At the RPBE//r²SCAN+rVV10 level, the reaction Ti(hfac)* + Hhfac(g) → Ti(hfac)2* + H* (on O) at a top Ti atom (originally bonded to 5 O) on clean anatase TiO2(101) (A = 1.55 nm² per surface cell) (remark: not checked against measurements; a state may be metastable; crowded by its periodic images) shows a ΔE_rxn for the ligand-uptake step of 1.71 eV.
According to rev-vdW-DF2//r²SCAN+rVV10, the reaction GaCl* + F* + HCl(g) → GaCl2* + HF(g) at a top Ga atom (originally bonded to 3 F and 2 O) on fluorinated β-Ga2O3(010), with 11.6 F per nm² (1.37 nm² cell) (remark: not checked against measurements; a state may be metastable; the surface is metastable, as it has a lower form) has a ΔE_rxn for the ligand-uptake step of -0.05 eV.
According to r²SCAN+rVV10, the reaction Sc* + pyridine(g) → Sc(py)* (py = pyridine) at a top Sc atom (originally bonded to 5 F) on ScF3(100) surface at its five-coordinated site (A = 1.62 nm² per surface cell) (remark: not checked against measurements) has a ΔE_rxn for the ligand-uptake step of -1.84 eV.
At the RPBE//r²SCAN+rVV10 level, the reaction AlH2* + F* + SiH4(g) → AlH3* + SiH3F(g) at a top Al atom (originally bonded to 2 O and 2 F) on amorphous Al2O3 with 7.2 F/nm² (A = 1.11 nm² per surface cell) (remark: not checked against measurements; a state may be metastable; one patch of a glass that a learned potential made; the surface is metastable, as it has a lower form) shows a ΔE_rxn for the ligand-uptake step of 1.06 eV.
At the ωB97M-V//r²SCAN+rVV10 level, the reaction HfH3* + F* + SiH4(g) → HfH4* + SiH3F(g) at a top Hf atom (originally bonded to 5 F and 1 O) on amorphous HfO2 with 6.7 F per nm² (1.19 nm² cell) (remark: not checked against measurements; one patch of a glass that a learned potential made; the surface is metastable, as it has a lower form) shows a ΔE_rxn for the ligand-uptake step of 1.03 eV.
According to r²SCAN+rVV10, the reaction La(hfac)2* + F* + Hhfac(g) → La(hfac)3* + HF(g) at a top La atom (originally bonded to 9 F) on LaF3 surface with (0001) orientation (A = 1.33 nm² per surface cell) (remark: not checked against measurements; a state may be metastable; crowded by its periodic images) has a ΔE_rxn for the ligand-uptake step of 0.40 eV.
At the ωB97M-V//r²SCAN+rVV10 level, the reaction ZnH* + F* + SiH4(g) → ZnH2* + SiH3F(g) at a top Zn atom (originally bonded to 4 F and 1 O) on fluorinated wurtzite ZnO(10-10), with 11.9 F per nm² (1.34 nm² cell) (remark: not checked against measurements; a state may be metastable; the surface is metastable, as it has a lower form) shows a ΔE_rxn for the ligand-uptake step of -0.43 eV.
According to rev-vdW-DF2//r²SCAN+rVV10, the reaction Al* + CH3CN(g) → Al(CH3CN)* at a top Al atom (originally bonded to 5 F) on α-AlF3(01-12), five-coordinated site (A = 1.92 nm² per surface cell) (remark: not checked against measurements) has a ΔE_rxn for the ligand-uptake step of -1.78 eV.